DFT results

## niobium aluminum carbide (Nb5Al2C3) [R-3m, rhombohedral], +2.25% biaxial strain in the (0001) plane, other dimensions held
DFT (PBEsol) results
density of states within about 0.2 eV of the Fermi level: 0.354 states/eV per atom
mean in-plane stress, positive in tension: 9.729 GPa

## Pb4Ti2Sb2O13 [Imm2], +1.5% biaxial strain in the (100) plane, other dimensions held
PET-OMat-S (machine-learned potential) results
energy relative to the unstrained cell: 5.402 meV/atom
mean in-plane stress, positive in tension: 3.904 GPa